Simulation summary

* Hf1 O6 Ti1 Zr1 in P3m1: HSE06+D3(BJ) (remark: doubtful) effective mass of electrons 2.46 m0
* Ag1 Al3 Sc4 in Pmmm: PBEsol (remark: without LO-TO splitting) highest optical phonon frequency at Γ 332 cm^-1
* Au4 Cs1 I2 Rb5 in C2: r²SCAN (remark: doubtful) direction-averaged hole mass m_h (harmonic mean) 3.015 m0
* C1 N3 Nb1 Ti3 in P4mm: optB88-vdW mean atomic volume 10.1 Å3/atom